DFT results

We ran r2SCAN+rVV10 with HSE06 band edges on Fm-3m KF(100) on Pm-3m SrTiO3(100), fit 3 and found that its Ev(KF) - Ev(SrTiO3) is -3.01 eV and its Ec(KF) - Ec(SrTiO3) is 2.06 eV.
We ran r2SCAN+rVV10 with HSE06 band edges on P63mc CdSe(10-10) on P-3m1 CaZn2As2(0001) and found that its Ev(CdSe) - Ev(CaZn2As2) is -1.04 eV and its Ec(CdSe) - Ec(CaZn2As2) is -0.793 eV.
We ran r2SCAN+rVV10 with HSE06 band edges on F-43m ErAuSn(110) on F-43m GaAs(110) (remark: 4f levels left out) and found that its Ev(ErAuSn) - Ev(GaAs) is 0.824 eV and its Ec(ErAuSn) - Ec(GaAs) is -0.455 eV.
When Fm-3m Na2O(111) on Cmcm MgTi2O5(001) is calculated with r2SCAN+rVV10 with HSE06 band edges, the Ev(Na2O) - Ev(MgTi2O5) is 0.178 eV and the Ec(Na2O) - Ec(MgTi2O5) is -0.680 eV.
We ran r2SCAN+rVV10 with HSE06 band edges on cubic lead sulfide (110) on a post-perovskite CaPtO3(110) substrate and found that its Ev(PbS) - Ev(CaPtO3) is 0.610 eV and its Ec(PbS) - Ec(CaPtO3) is -2.06 eV.
When P4mm PbTiO3(100) on Fm-3m Na2S(111) is calculated with r2SCAN+rVV10 with HSE06 band edges, the Ev(PbTiO3) - Ev(Na2S) is -0.381 eV and the Ec(PbTiO3) - Ec(Na2S) is -1.11 eV.
When rhombohedral sodium azide (11-20) on a tetragonal copper gallium sulfide (101) substrate is calculated with r2SCAN+rVV10 with HSE06 band edges, the Ev(NaN3) - Ev(CuGaS2) is -1.62 eV and the Ec(NaN3) - Ec(CuGaS2) is 1.43 eV.
We ran r2SCAN+rVV10 with HSE06 band edges on cubic lead titanate (100) on an orthorhombic bismuth metasilicate (100) substrate and found that its Ev(PbTiO3) - Ev(Bi2SiO5) is 0.594 eV and its Ec(PbTiO3) - Ec(Bi2SiO5) is -0.437 eV.
When trigonal tin disulfide (0001) on an α-GaF3(0001) substrate is calculated with r2SCAN+rVV10 with HSE06 band edges, the Ev(SnS2) - Ev(GaF3) is 6.18 eV and the Ec(SnS2) - Ec(GaF3) is 0.706 eV.
We ran r2SCAN+rVV10 with HSE06 band edges on trirutile magnesium antimonate (100) on a cubic ruthenium monosilicide (100) substrate and found that its Ev(MgSb2O6) - Ev(RuSi) is -3.35 eV and its Ec(MgSb2O6) - Ec(RuSi) is -0.779 eV.
We ran r2SCAN+rVV10 with HSE06 band edges on I4/mmm K2HgO2(001) on Fd-3m Ge(110), fit 2 and found that its Ev(K2HgO2) - Ev(Ge) is -0.894 eV and its Ec(K2HgO2) - Ec(Ge) is 1.72 eV.
We ran r2SCAN+rVV10 with HSE06 band edges on Pnma Ca3SiO(110) on P-3m1 ZrSe2(0001) and found that its Ev(Ca3SiO) - Ev(ZrSe2) is 0.882 eV and its Ec(Ca3SiO) - Ec(ZrSe2) is 0.590 eV.
We ran r2SCAN+rVV10 with HSE06 band edges on trigonal aluminum phosphate (0001) on a palmierite-type strontium orthovanadate (0001) substrate and found that its Ev(AlPO4) - Ev(Sr3V2O8) is -0.569 eV and its Ec(AlPO4) - Ec(Sr3V2O8) is 2.04 eV.
When NaCl-type lithium iodide (100) on a cubic yttrium nitride (100) substrate is calculated with r2SCAN+rVV10 with HSE06 band edges, the Ev(LiI) - Ev(YN) is -1.72 eV and the Ec(LiI) - Ec(YN) is 2.18 eV.
We ran r2SCAN+rVV10 with HSE06 band edges on P212121 Rb2S5(001) on P4/ncc Sr3SiO5(101) and found that its Ev(Rb2S5) - Ev(Sr3SiO5) is 0.857 eV and its Ec(Rb2S5) - Ec(Sr3SiO5) is -2.00 eV.
When cubic ruthenium ditelluride (100) on a hexagonal beryllium oxide (11-20) substrate is calculated with r2SCAN+rVV10 with HSE06 band edges, the Ev(RuTe2) - Ev(BeO) is 2.86 eV and the Ec(RuTe2) - Ec(BeO) is -6.03 eV.
When cubic strontium titanate (110) on a rhombohedral thallium antimony telluride (01-12) substrate is calculated with r2SCAN+rVV10 with HSE06 band edges, the Ev(SrTiO3) - Ev(TlSbTe2) is -3.02 eV and the Ec(SrTiO3) - Ec(TlSbTe2) is 0.206 eV.
When hexagonal indium nitride (10-10) on a hexagonal gallium nitride (11-20) substrate is calculated with r2SCAN+rVV10 with HSE06 band edges, the Ev(InN) - Ev(GaN) is 0.653 eV and the Ec(InN) - Ec(GaN) is -1.86 eV. Experiment gives InN on GaN a Schottky barrier for electrons of 1.25 eV (300 to 400 K, InN/GaN heterojunction, nearly temperature independent, current-voltage). Experiment gives the interface of GaN with InN (wurtzite) a valence band offset of 1.05 eV (InN's edge is the higher, X-ray photoemission).
We ran r2SCAN+rVV10 with HSE06 band edges on cubic rubidium bromide (110) on a hexagonal cadmium selenide (11-20) substrate and found that its Ev(RbBr) - Ev(CdSe) is -1.62 eV and its Ec(RbBr) - Ec(CdSe) is 2.28 eV.
When cubic beryllium sulfide (110) on an orthorhombic inverse perovskite Sr3SiO(100) substrate is calculated with r2SCAN+rVV10 with HSE06 band edges, the Ev(BeS) - Ev(Sr3SiO) is -3.61 eV and the Ec(BeS) - Ec(Sr3SiO) is -0.210 eV.
We ran r2SCAN+rVV10 with HSE06 band edges on tetragonal HgCdTe2(100) [zincblende (110)] on a zircon terbium vanadate (100) substrate (remark: 4f levels left out) and found that its Ev(HgCdTe2) - Ev(TbVO4) is 3.62 eV and its Ec(HgCdTe2) - Ec(TbVO4) is -0.403 eV.
When tetragonal Si3Ge(210) [diamond structure (310)] on an orthorhombic magnesium tetraboride (001) substrate is calculated with r2SCAN+rVV10 with HSE06 band edges, the Ev(Si3Ge) - Ev(MgB4) is -0.888 eV and the Ec(Si3Ge) - Ec(MgB4) is -0.737 eV.
We ran r2SCAN+rVV10 with HSE06 band edges on monoclinic V2Se9(110) on a tetragonal AgIn5Se8(001) substrate and found that its Ev(V2Se9) - Ev(AgIn5Se8) is 0.222 eV and its Ec(V2Se9) - Ec(AgIn5Se8) is 0.575 eV.
When wurtzite-stannite Cu2HgSiS4(010) on a NaCl-type lithium iodide (111) substrate is calculated with r2SCAN+rVV10 with HSE06 band edges, the Ev(Cu2HgSiS4) - Ev(LiI) is 0.227 eV and the Ec(Cu2HgSiS4) - Ec(LiI) is -3.10 eV.